Computed values

B3LYP-D4/C-PCM run on the second transition state in the aqueous cleavage of the Si-Si bond of Si(SiH3)(OH)2-SiH3 (a cluster model of silicon) by HF2⁻, 2 further explicit waters, etchant at 1 mol/L, associative path; at this point: Si-Si breaks finished: Si-Si bond distance (bond to the leaving group) = 3.163 Å, imaginary frequency magnitude = 78 cm^-1
B3LYP-D4/C-PCM run on TS1 for HF2⁻-induced cleavage of the Si-Si bond of the Si cluster model SiH2(SiH3)-SiH3 in water, 4 further explicit waters, etchant at 1 mol/L, associative path; at this point: Si-F forms and 2 H transfers finished: Si-Si bond distance (bond to the leaving group) = 2.420 Å, imaginary frequency magnitude = 135 cm^-1, forming Si–F bond distance = 2.094 Å, forming bond–leaving group bond angle = 177 °
B3LYP-D4/C-PCM run on TS2 of the HF2⁻-mediated Si-Si bond cleavage in water for the silicon model cluster Si(OH)3-SiH(SiH3)2, 3 further explicit waters, etchant at 1 mol/L, associative path; at this point: Si-Si breaks finished: Si-Si bond distance (bond to the leaving group) = 2.989 Å, imaginary frequency magnitude = 106 cm^-1
B3LYP-D4/C-PCM run on the first intermediate in the aqueous cleavage of the Si-Si bond of SiH(SiH3)2-SiH3 (a cluster model of silicon) by F⁻, 4 further explicit waters, etchant at 1 mol/L, associative path; at this point: adduct finished: Si-Si bond distance (bond to the leaving group) = 2.455 Å, Si-F bond length (entering group) = 1.988 Å, entering group–reaction centre–leaving group bond angle = 176 °
B3LYP-D4/C-PCM run on TS1 along the solution-phase (water) Si-Si bond-cleavage path of SiH(SiH3)2-SiH3, a Si cluster model, by the F⁻ ion, 2 further explicit waters, etchant at 1 mol/L, associative path; at this point: Si-F forms finished: Si-Si bond distance (bond to the leaving group) = 2.415 Å, imaginary frequency magnitude = 88 cm^-1, forming Si–F bond distance = 2.115 Å, forming bond–leaving group bond angle = 177 °